[hybrid DFT (HSE06)] H-containing P_C complex near the SiO2/4H-SiC(11-20) interface, 2.1 Å on the 4H-SiC side of interface 1 (remark: one site in one model; a metastable level; includes a wider rearrangement of the stack; its depth differs with its charge; this method missed its lab check): defect level (+2/+1) above EV of 4H-SiC = 1.23 eV